Computed values

formula	symmetry	system	functional	remark	result
La3TlC	Pm-3m	r²SCAN geometry	GGA-PBEsol	-	product ρλ of resistivity and mean free path (constant mean free path) 24.8 ×10⁻¹⁶ Ω m²
YAgSn	P6_3mc	r²SCAN geometry	HSE06 hybrid DFT	-	product ρλ of resistivity and mean free path (constant mean free path, along a) 71.4 ×10⁻¹⁶ Ω m²; product ρλ of resistivity and mean free path (constant mean free path, along c) 160 ×10⁻¹⁶ Ω m²; product ρλ of resistivity and mean free path (constant mean free path, from the conductivity's mean over directions) 87.6 ×10⁻¹⁶ Ω m²
gallium (Ga)	Cmcm	-	RPBE	not checked against measurements; the phonons aren't converged; the lattice has imaginary phonons at 295 K in one or more functionals	product ρλ of resistivity and mean free path (constant mean free path, along a) 7.81 ×10⁻¹⁶ Ω m²; product ρλ of resistivity and mean free path (constant mean free path, along b) 7.69 ×10⁻¹⁶ Ω m²; product ρλ of resistivity and mean free path (constant mean free path, along c) 6.06 ×10⁻¹⁶ Ω m²; product ρλ of resistivity and mean free path (constant mean free path, averaged over directions) 7.09 ×10⁻¹⁶ Ω m²
Pd5Ga3	Pbam	r2SCAN structure, axes c < a < b	r2SCAN meta-GGA	-	product ρλ of resistivity and mean free path (constant mean free path, along a) 19.2 ×10⁻¹⁶ Ω m²; product ρλ of resistivity and mean free path (constant mean free path, along b) 20.0 ×10⁻¹⁶ Ω m²; product ρλ of resistivity and mean free path (constant mean free path, along c) 14.6 ×10⁻¹⁶ Ω m²; product ρλ of resistivity and mean free path (constant mean free path, from the conductivity's mean over directions) 17.6 ×10⁻¹⁶ Ω m²
LiNi2Si	Fm-3m	r2SCAN structure	r2SCAN meta-GGA	-	product ρλ of resistivity and mean free path (constant mean free path) 6.31 ×10⁻¹⁶ Ω m²
Ca3TlN	Pm-3m	r2SCAN structure	HSE06 hybrid DFT	-	product ρλ of resistivity and mean free path (constant mean free path) 17.0 ×10⁻¹⁶ Ω m²
MgCu4In	F-43m	-	LAK	not checked against measurements	product ρλ of resistivity and mean free path (constant mean free path) 8.54 ×10⁻¹⁶ Ω m²
ThCr2Si2-type BaRh2As2	-	r²SCAN geometry	GGA-PBEsol	-	product ρλ of resistivity and mean free path (constant mean free path, along a) 13.8 ×10⁻¹⁶ Ω m²; product ρλ of resistivity and mean free path (constant mean free path, along c) 15.8 ×10⁻¹⁶ Ω m²; product ρλ of resistivity and mean free path (constant mean free path, from the conductivity's mean over directions) 14.4 ×10⁻¹⁶ Ω m²